Os incorporated on the Ga sublattice (Os_Ga) in zinc-blende GaP (charge 0, spin 1/2, about C3v symmetry, nucleus: P with 1 Os at 2.27 Å and 3 Ga at 2.37 to 2.40 Å, 2.27 Å from the atom with the most spin, mean of 3 alike) was studied in HSE06 (remark: the isotropic part lacks core polarization), where its weakest principal phosphorus-31 hyperfine coupling equals -14.5 MHz, its intermediate-magnitude principal value of the ³¹P hyperfine tensor equals -26.4 MHz and its ³¹P HFC Azz (principal value of largest magnitude) equals -32.6 MHz. Within HSE06, P incorporated on the O sublattice (P_O) in bixbyite In₂O₃ [Ia3̄, No. 206] (charge +2, spin 1/2, about C1 symmetry, nucleus: P with 1 O at 1.61 Å and 3 In at 2.36 to 2.74 Å, part of the defect and with the most spin) (remark: this charge is never the stable one; the isotropic part lacks core polarization) is found to have a weakest principal phosphorus-31 hyperfine coupling of -129 MHz, an intermediate-magnitude principal value of the ³¹P hyperfine tensor of -146 MHz and a ³¹P HFC Azz (principal value of largest magnitude) of 535 MHz. Within HSE06, a pair made of C incorporated on the P sublattice and Cd incorporated on the In sublattice (C_P–Cd_In) in zinc-blende InP [F4̄3m, No. 216] (charge -1, spin 1/2, about C3v symmetry, nucleus: P with 3 In at 2.53 to 2.55 Å and 1 Cd at 2.56 Å, 4.3 Å from the atom with the most spin, mean of 3 alike) (remark: the isotropic part lacks core polarization) is found to have a weakest principal phosphorus-31 hyperfine coupling of 1.18 MHz, an intermediate-magnitude principal value of the ³¹P hyperfine tensor of 2.33 MHz and a ³¹P HFC Azz (principal value of largest magnitude) of 28.2 MHz.